first transition state in the aqueous cleavage of the Si-H bond of Si(GeH3)(SiH3)2-H (a cluster model of SiGe) by OH⁻, 3 further explicit waters, etchant at 1 mol/L, associative path; at this point: Si-O forms / ωB97M-V/SMD//B3LYP-D4 / Wiberg bond index of the Si–H bond to the leaving group: 0.94 / IAO net charge q(Si) of the central atom: 0.19 e / IAO partial charge of the leaving hydrogen atom: -0.11 e / Wiberg index for the partially formed Si-O bond: 0.14
first transition state in the aqueous cleavage of the Si-H bond of Si(SiH3)3-H (a cluster model of silicon) by OH⁻, 3 further explicit waters, etchant at 1 mol/L, associative path; at this point: Si-O forms / ωB97M-V/SMD//B3LYP-D4 / Wiberg bond index of the Si–H bond to the leaving group: 0.80 / IAO net charge q(Si) of the central atom: 0.15 e / IAO partial charge of the leaving hydrogen atom: -0.25 e / Wiberg index for the partially formed Si-O bond: 0.20
intermediate in the aqueous oxidation of the Si-H bond of Si(OSiH3)3-H (a cluster model of silicon's native oxide) by HO2⁻, 3 further explicit waters, etchant at 1 mol/L, multistep oxidation; at this point: adduct / ωB97M-V/SMD//B3LYP-D4 / Wiberg bond index of the Si–H bond to the leaving group: 0.80 / IAO net charge q(Si) of the central atom: 1.60 e / IAO partial charge of the leaving hydrogen atom: -0.23 e
first intermediate in the aqueous cleavage of the Si-H bond of Si(OSiH3)2(SiH3)-H (a cluster model of silicon's native oxide) by HF2⁻, 3 further explicit waters, etchant at 1 mol/L, associative path; at this point: adduct / ωB97M-V/SMD//B3LYP-D4 / Wiberg bond index of the Si–H bond to the leaving group: 0.86 / IAO net charge q(Si) of the central atom: 1.20 e / IAO partial charge of the leaving hydrogen atom: -0.20 e
the intermediate in the aqueous cleavage of the Si-H bond of Si(SiH3)3-H (a cluster model of silicon) by HF2⁻, 3 further explicit waters, etchant at 1 mol/L, associative path; at this point: adduct / ωB97M-V/SMD//B3LYP-D4 / Wiberg bond index of the Si–H bond to the leaving group: 0.90 / IAO net charge q(Si) of the central atom: 0.34 e / IAO partial charge of the leaving hydrogen atom: -0.14 e / WBI of the newly formed Si–F bond: 0.25
first transition state in the aqueous cleavage of the Si-H bond of Si(GeH3)(SiH3)(OH)-H (a cluster model of SiGe) by F⁻, 3 further explicit waters, etchant at 1 mol/L, associative path; at this point: Si-F forms / ωB97M-V/SMD//B3LYP-D4 / Wiberg bond index of the Si–H bond to the leaving group: 0.88 / IAO net charge q(Si) of the central atom: 0.84 e / IAO partial charge of the leaving hydrogen atom: -0.19 e / Wiberg index for the partially formed Si-F bond: 0.18
the second transition state in the aqueous oxidation of the Si-H bond of SiH2(GeH3)-H (a cluster model of SiGe) by peracetic acid, 3 further explicit waters, etchant at 1 mol/L, multistep oxidation; at this point: H-O forms, Si-H breaks, O-O breaks and H transfer / ωB97M-V/SMD//B3LYP-D4 / Wiberg bond index of the Si–H bond to the leaving group: 0.65 / IAO net charge q(Si) of the central atom: 0.72 e / IAO partial charge of the leaving hydrogen atom: -0.13 e
the second transition state in the aqueous cleavage of the Si-H bond of SiHF2-H by OH⁻, 3 further explicit waters, etchant at 1 mol/L, associative path; at this point: Si-H breaks / ωB97M-V/SMD//B3LYP-D4 / Wiberg bond index of the Si–H bond to the leaving group: 0.13 / IAO net charge q(Si) of the central atom: 1.74 e / IAO partial charge of the leaving hydrogen atom: -0.56 e
first transition state in the aqueous cleavage of the Si-H bond of SiH(SiH3)2-H (a cluster model of silicon) by water (helped by F⁻), 3 further explicit waters, etchant at 1 mol/L, associative path; at this point: Si-O forms and 2 H transfers / ωB97M-V/SMD//B3LYP-D4 / Wiberg bond index of the Si–H bond to the leaving group: 0.79 / IAO net charge q(Si) of the central atom: 0.32 e / IAO partial charge of the leaving hydrogen atom: -0.25 e / Wiberg index for the partially formed Si-O bond: 0.23
second transition state in the aqueous cleavage of the Si-H bond of Si(AsH2)(SiH3)(OH)-H (a cluster model of silicon with arsenic) by HF2⁻, 3 further explicit waters, etchant at 1 mol/L, associative path; at this point: Si-H breaks and H transfer / ωB97M-V/SMD//B3LYP-D4 / Wiberg bond index of the Si–H bond to the leaving group: 0.38 / IAO net charge q(Si) of the central atom: 1.08 e / IAO partial charge of the leaving hydrogen atom: -0.32 e
second transition state in the aqueous cleavage of the Si-H bond of SiH-H on an edge of a ten-atom cage cut from silicon and capped with H, as on a (100) face (a cluster model of silicon) by OH⁻, 3 further explicit waters, etchant at 1 mol/L, associative path; at this point: Si-H breaks / ωB97M-V/SMD//B3LYP-D4 / Wiberg bond index of the Si–H bond to the leaving group: 0.11 / IAO net charge q(Si) of the central atom: 0.70 e / IAO partial charge of the leaving hydrogen atom: -0.48 e
first transition state in the aqueous cleavage of the Si-H bond of SiH(SiH3)2-H (a cluster model of silicon) by OH⁻, 3 further explicit waters, etchant at 1 mol/L, associative path; at this point: Si-O forms / ωB97M-V/SMD//B3LYP-D4 / Wiberg bond index of the Si–H bond to the leaving group: 0.93 / IAO net charge q(Si) of the central atom: 0.31 e / IAO partial charge of the leaving hydrogen atom: -0.14 e / Wiberg index for the partially formed Si-O bond: 0.20
the second transition state in the aqueous cleavage of the Si-H bond of Si(GeH3)2(SiH3)-H (a cluster model of SiGe) by OH⁻, 3 further explicit waters, etchant at 1 mol/L, associative path; at this point: Si-H breaks / ωB97M-V/SMD//B3LYP-D4 / Wiberg bond index of the Si–H bond to the leaving group: 0.15 / IAO net charge q(Si) of the central atom: 0.60 e / IAO partial charge of the leaving hydrogen atom: -0.43 e
first intermediate in the aqueous cleavage of the Si-H bond of Si(OH)F2-H by HF2⁻, 3 further explicit waters, etchant at 1 mol/L, associative path; at this point: adduct / ωB97M-V/SMD//B3LYP-D4 / Wiberg bond index of the Si–H bond to the leaving group: 0.82 / IAO net charge q(Si) of the central atom: 1.77 e / IAO partial charge of the leaving hydrogen atom: -0.26 e
first intermediate in the aqueous oxidation of the Si-H bond of Si(OH)3-H by peracetic acid, 3 further explicit waters, etchant at 1 mol/L, multistep oxidation; at this point: adduct / ωB97M-V/SMD//B3LYP-D4 / Wiberg bond index of the Si–H bond to the leaving group: 0.82 / IAO net charge q(Si) of the central atom: 1.63 e / IAO partial charge of the leaving hydrogen atom: -0.25 e
the first intermediate in the aqueous cleavage of the Si-H bond of Si(OSiH3)(SiH3)(OH)-H (a cluster model of silicon with oxygen) by OH⁻, 3 further explicit waters, etchant at 1 mol/L, associative path; at this point: adduct / ωB97M-V/SMD//B3LYP-D4 / Wiberg bond index of the Si–H bond to the leaving group: 0.83 / IAO net charge q(Si) of the central atom: 1.24 e / IAO partial charge of the leaving hydrogen atom: -0.23 e
second transition state in the aqueous cleavage of the Si-H bond of Si(GeH3)2(SiH3)-H (a cluster model of SiGe) by F⁻, 3 further explicit waters, etchant at 1 mol/L, associative path; at this point: Si-H breaks and H transfer / ωB97M-V/SMD//B3LYP-D4 / Wiberg bond index of the Si–H bond to the leaving group: 0.14 / IAO net charge q(Si) of the central atom: 0.57 e / IAO partial charge of the leaving hydrogen atom: -0.23 e
second transition state in the aqueous oxidation of the Si-H bond of Si(GeH3)F2-H (a cluster model of SiGe) by H2O2, 3 further explicit waters, etchant at 1 mol/L, multistep oxidation; at this point: H-O forms, Si-H breaks, O-O breaks and H transfer / ωB97M-V/SMD//B3LYP-D4 (remark: probably too high, as this functional overestimates saddles with a long O-O bond) / Wiberg bond index of the Si–H bond to the leaving group: 0.54 / IAO net charge q(Si) of the central atom: 1.46 e / IAO partial charge of the leaving hydrogen atom: -0.17 e
the second transition state in the aqueous oxidation of the Si-H bond of Si(GeH3)(OH)2-H (a cluster model of SiGe) by HO2⁻, 3 further explicit waters, etchant at 1 mol/L, multistep oxidation; at this point: H-O forms, Si-H breaks and O-O breaks / ωB97M-V/SMD//B3LYP-D4 / Wiberg bond index of the Si–H bond to the leaving group: 0.58 / IAO net charge q(Si) of the central atom: 1.40 e / IAO partial charge of the leaving hydrogen atom: -0.17 e
first transition state in the aqueous cleavage of the Si-H bond of Si(BH3⁻)(SiH3)(OH)-H (a cluster model of silicon with boron) by HF, 3 further explicit waters, etchant at 1 mol/L, associative path; at this point: Si-F forms and H transfer / ωB97M-V/SMD//B3LYP-D4 / Wiberg bond index of the Si–H bond to the leaving group: 0.80 / IAO net charge q(Si) of the central atom: 0.84 e / IAO partial charge of the leaving hydrogen atom: -0.28 e / Wiberg index for the partially formed Si-F bond: 0.28
intermediate in the aqueous cleavage of the Si-H bond of Si(OSiH3)3-H (a cluster model of silicon's native oxide) by acid hydrolysis with H3O⁺, 3 further explicit waters, etchant at 1 mol/L, associative path; at this point: adduct / ωB97M-V/SMD//B3LYP-D4 / Wiberg bond index of the Si–H bond to the leaving group: 0.83 / IAO net charge q(Si) of the central atom: 1.62 e / IAO partial charge of the leaving hydrogen atom: -0.21 e
the first transition state in the aqueous oxidation of the Si-H bond of SiH(GeH3)F-H (a cluster model of SiGe) by peracetic acid, 3 further explicit waters, etchant at 1 mol/L, multistep oxidation; at this point: Si-O forms and H transfer / ωB97M-V/SMD//B3LYP-D4 / Wiberg bond index of the Si–H bond to the leaving group: 0.91 / IAO net charge q(Si) of the central atom: 0.95 e / IAO partial charge of the leaving hydrogen atom: -0.18 e / Wiberg index for the partially formed Si-O bond: 0.31
first intermediate in the aqueous oxidation of the Si-H bond of Si(SiH3)(NH2)(OH)-H (a cluster model of silicon with nitrogen) by H2O2, 3 further explicit waters, etchant at 1 mol/L, multistep oxidation; at this point: adduct / ωB97M-V/SMD//B3LYP-D4 / Wiberg bond index of the Si–H bond to the leaving group: 0.85 / IAO net charge q(Si) of the central atom: 1.16 e / IAO partial charge of the leaving hydrogen atom: -0.20 e
water-solvated Si(GeH3)2F-H, bond at the dash intact, prior to any attack / ωB97M-V/SMD//B3LYP-D4 / Wiberg bond index of the Si–H bond to the leaving group: 0.92 / IAO net charge q(Si) of the central atom: 0.81 e / IAO partial charge of the leaving hydrogen atom: -0.15 e / E_HOMO: -9.451 eV / LUMO eigenvalue (state may have diffuse character): 0.925 eV
the intermediate in the aqueous cleavage of the Si-H bond of Si(GeH3)2(OH)-H (a cluster model of SiGe) by water, 3 further explicit waters, in pure water, associative path; at this point: adduct / ωB97M-V/SMD//B3LYP-D4 / Wiberg bond index of the Si–H bond to the leaving group: 0.85 / IAO net charge q(Si) of the central atom: 1.02 e / IAO partial charge of the leaving hydrogen atom: -0.20 e
the intermediate in the aqueous cleavage of the Si-H bond of SiH2(GeH3)-H (a cluster model of SiGe) by F⁻, 3 further explicit waters, etchant at 1 mol/L, associative path; at this point: adduct / ωB97M-V/SMD//B3LYP-D4 / Wiberg bond index of the Si–H bond to the leaving group: 0.91 / IAO net charge q(Si) of the central atom: 0.69 e / IAO partial charge of the leaving hydrogen atom: -0.18 e / WBI of the newly formed Si–F bond: 0.29
the first transition state in the aqueous cleavage of the Si-H bond of Si(SiH3)F2-H (a cluster model of silicon) by HF, 3 further explicit waters, etchant at 1 mol/L, associative path; at this point: Si-F forms and H transfer / ωB97M-V/SMD//B3LYP-D4 / Wiberg bond index of the Si–H bond to the leaving group: 0.89 / IAO net charge q(Si) of the central atom: 1.32 e / IAO partial charge of the leaving hydrogen atom: -0.18 e / Wiberg index for the partially formed Si-F bond: 0.11
intermediate in the aqueous cleavage of the Si-H bond of Si(GeH3)(OH)2-H (a cluster model of SiGe) by HF2⁻, 3 further explicit waters, etchant at 1 mol/L, associative path; at this point: adduct / ωB97M-V/SMD//B3LYP-D4 / Wiberg bond index of the Si–H bond to the leaving group: 0.85 / IAO net charge q(Si) of the central atom: 1.29 e / IAO partial charge of the leaving hydrogen atom: -0.22 e / WBI of the newly formed Si–F bond: 0.43
second transition state in the aqueous oxidation of the Si-H bond of Si(SiH3)2F-H (a cluster model of silicon) by H2O2, 3 further explicit waters, etchant at 1 mol/L, multistep oxidation; at this point: H-O forms, Si-H breaks and O-O breaks / ωB97M-V/SMD//B3LYP-D4 / Wiberg bond index of the Si–H bond to the leaving group: 0.64 / IAO net charge q(Si) of the central atom: 0.87 e / IAO partial charge of the leaving hydrogen atom: -0.09 e
the intermediate in the aqueous cleavage of the Si-H bond of Si(OSiH3)2(SiH3)-H (a cluster model of silicon's native oxide) by OH⁻, 3 further explicit waters, etchant at 1 mol/L, associative path; at this point: adduct / ωB97M-V/SMD//B3LYP-D4 / Wiberg bond index of the Si–H bond to the leaving group: 0.82 / IAO net charge q(Si) of the central atom: 1.22 e / IAO partial charge of the leaving hydrogen atom: -0.23 e
the intermediate in the aqueous cleavage of the Si-H bond of Si(SiH3)(NH2)(OH)-H (a cluster model of silicon with nitrogen) by HF, 3 further explicit waters, etchant at 1 mol/L, associative path; at this point: adduct / ωB97M-V/SMD//B3LYP-D4 / Wiberg bond index of the Si–H bond to the leaving group: 0.78 / IAO net charge q(Si) of the central atom: 1.28 e / IAO partial charge of the leaving hydrogen atom: -0.28 e / WBI of the newly formed Si–F bond: 0.49
the second transition state in the aqueous oxidation of the Si-H bond of Si(GeH3)3-H (a cluster model of SiGe) by HO2⁻, 3 further explicit waters, etchant at 1 mol/L, multistep oxidation; at this point: H-O forms, Si-H breaks and O-O breaks / ωB97M-V/SMD//B3LYP-D4 (remark: probably too high, as this functional overestimates saddles with a long O-O bond) / Wiberg bond index of the Si–H bond to the leaving group: 0.60 / IAO net charge q(Si) of the central atom: 0.53 e / IAO partial charge of the leaving hydrogen atom: -0.09 e